Simulation summary

According to rev-vdW-DF2//r2SCAN+rVV10, the etch step (*O)3SiF + CF2(g) → (*O)2SiF-CF2-*O (CF2 inserting into the Si-O back bond) on fluorine-covered α-cristobalite SiO$_2$(101) at 4.9 F atoms/nm² (1.63 nm² supercell) (remark: r2SCAN+rVV10 missed its lab check on barriers) has an E$_{act}$ (adsorbed reactants → TS) of 0.48 eV, a TS energy relative to isolated reactants of 0.29 eV, a reverse barrier of 0.94 eV and a ΔE‡_overall (maximum of E$_j$ − E$_i$ with state j after state i) of 0.48 eV.

At the HSE06-D3(BJ)//r2SCAN+rVV10 with a ωB97M-V cluster correction level, the etch step (*Si)2(*SiCl)SiCl + HCl(g) → (*Si)2SiCl2 + *SiHCl (HCl breaking the Si-Si dimer bond; biaxially strained by +2%) on Cl/Si(100)-(2×1) with Cl-Si-Si-Cl dimers (1.23 nm² supercell) (remark: r2SCAN+rVV10 missed its lab check on barriers; a lower path may exist) shows an E$_{act}$ (adsorbed reactants → TS) of 1.86 eV, a TS energy relative to isolated reactants of 1.72 eV, a reverse barrier of 2.15 eV and a ΔE‡_overall (maximum of E$_j$ − E$_i$ with state j after state i) of 1.86 eV.

According to HSE06-D3(BJ)//r2SCAN+rVV10, the reaction WF6 → WF5* + F* (opening one of the surface's Si-N bonds) on a-Si$_3$N$_4$ with 4.3 NH$_2$/nm² and 4.3 NH/nm² (1.16 nm² surface unit cell) (remark: r2SCAN+rVV10 missed its lab check on barriers; a higher saddle may lie on the way; an unconfirmed saddle; its edge-sharing tetrahedra may be unusually reactive; one patch of a glass that a learned potential made; the adsorbed molecule has a nearly broken bond; the slab has a lower form) has a surface reaction barrier starting from the adsorbed state of 0.77 eV.

At the RPBE//r2SCAN+rVV10 level, the reaction Si-H* + SiH(NMe2)3 → Si-SiH(NMe2)2* + HNMe2 (ligand exchange on a hydrogen-ended surface) on H/Si$_{0.5}$Ge$_{0.5}$(100)-(2×1) with 1 H on every dimer atom (surface cell area 1.22 nm²) (remark: not checked against measurements; one random arrangement of the alloy) shows a barrier height referenced to the adsorbed state of 1.38 eV, an E$_{TS}$ relative to separated reactants of 1.80 eV and a reverse barrier from the adsorbed products of 0.30 eV.